Calculated properties

MgBe$_{2}$N$_{2}$ (10$\bar{1}$1) [P$\bar{3}$m1] grown on CuSbS$_{2}$ (001) [Pnma] by r2SCAN+rVV10 => ideal work of separation (W$_{sep}$) 0.48 J m⁻², closest atomic contact across the interface 2.05 Å, interface dipole (ID) -0.47 eV
Ba$_{2}$SnO$_{4}$ (001) [I4/mmm]/MgSe (100) [Fm$\bar{3}$m] heterojunction by r2SCAN+rVV10 with HSE06 band edges => valence-band offset (film minus the substrate) -1.89 eV, conduction-band offset (film minus the substrate) 0.00 eV
Pd$_{2}$As/Si (100) contact by r2SCAN with HSE06 band edges (remark: this method failed its lab check) => electron injection barrier 0.59 eV, hole injection barrier 0.53 eV
Pm-3m YPt3(100) on I4/mmm CaO2(001) by r2SCAN+rVV10 (remark: this method failed a lab check: work of separation) => ideal work of separation (W$_{sep}$) 5.01 J m⁻²
Pd$_{3}$Sn (111) [Pm$\bar{3}$m] grown on Re (0001) [P6$_{3}$/mmc] by r2SCAN+rVV10 => ideal work of separation (W$_{sep}$) 4.08 J m⁻², closest atomic contact across the interface 2.76 Å, work function difference (film minus the substrate) -0.26 eV
In$_{0.25}$Ga$_{0.75}$As$_{0.3125}$Sb$_{0.6875}$/GaSb heterostructure, coherently strained to (110)-oriented GaSb by HSE06+SOC => conduction-band offset (second layer minus the first layer) 0.427 eV, valence-band offset (first layer minus the second layer) -0.110 eV, theoretical energy gap of the first layer 0.276 eV, theoretical energy gap of the second layer 0.593 eV
Ge/ZnCdS (68.75% Zn) heterostructure, coherently strained to (110)-oriented Ge by HSE06+SOC => valence-band offset (first layer minus the second layer) 1.993 eV, theoretical energy gap of the first layer 0.716 eV, theoretical energy gap of the second layer 2.575 eV
Cu (001) on ruthenium diboride-structured OsB$_{2}$ (110) by r2SCAN+rVV10 => separation work 3.43 J m⁻², work of adhesion (capped at twice the metal surface energy) 3.43 J m⁻², Young contact angle θ$_{Y}$ 46 degrees, vertical distance across the interface 1.69 Å
Se-doped ScSi(010)/Si(001) interface (Se on Si site), 1.69×10¹⁴ atoms/cm² by r2SCAN (remark: the Fermi level reaches a band edge; a lone dopant may differ; an idealized interface; this method failed its lab check) => Δφ$_{Bn}$, doped minus clean interface 0.04 eV
Sn (110) [I4$_{1}$/amd]/CaTa$_{4}$O$_{11}$ (10$\bar{1}$2) [P6$_{3}$22] by r2SCAN+rVV10 with HSE06 band edges (remark: this method failed a lab check: a barrier's change between two metals on one substrate) => electron injection barrier 0.97 eV, hole injection barrier 3.99 eV
F-43m GaP(110) on P-4m2 AlInP2(100) [zincblende (110)] by r2SCAN+rVV10 with dielectric-dependent hybrid r2SCAN band edges (remark: not checked against measurements) => valence-band offset (film minus the substrate) 0.16 eV, conduction-band offset (film minus the substrate) 0.09 eV
SrTiO$_{3}$/K$_{0.5}$Ag$_{0.5}$Ta$_{0.5}$Nb$_{0.5}$O$_{3}$ heterostructure, coherently strained to (001)-oriented SrTiO$_{3}$ by a dielectric-dependent hybrid+SOC => valence-band offset (first layer minus the second layer) -0.129 eV, theoretical energy gap of the first layer 3.447 eV, theoretical energy gap of the second layer 2.999 eV